InLaPo2 (Amm2), In-site Tl, 1 in 6 by PET-MAD-S 1.6 (machine-learned potential) -> ΔE_sub 0.04 eV
copper metasilicate (CuSiO3) (Pmma), O-site Cl (2-fold site), 1 in 18 by rVV10 (remark: not the ground state) -> ΔE_sub 3.23 eV